Computed values

An N atom (in C6H18HfN3; bonded to 2 C and Hf, and to Ti of the surface; one of 2 alike) of the adsorbed product of the step Hf(NMe2)4 → Hf(NMe2)3* + NMe2* on clean TiN(100) slab (areal coverage of 0.86 per square nanometer) was studied in r2SCAN ΔSCF on r2SCAN+rVV10 geometries (remark: its lab check passed, but had no case like this; the program warned about the relaxation's electronic state; the product may have lower forms), where its N 1s BE shift from the substrate line (initial-state part only) equals 0.94 eV.
An N atom (in C6H19N3Sb; bonded to 2 C and Sb) of reacted Sb(NMe2)3 (turned into C6H19N3Sb (with H from the slab, on O)) on α-cristobalite SiO2(101) surface with 4.9 single silanol groups per nm² (areal coverage of 0.61 per square nanometer) was studied in r2SCAN ΔSCF on r2SCAN+rVV10 geometries (remark: not checked against measurements; other products may be lower), where its initial-state part of the N 1s shift (relative to N bonded to 2 C and Sb in gaseous Sb(NMe2)3) equals 0.60 eV.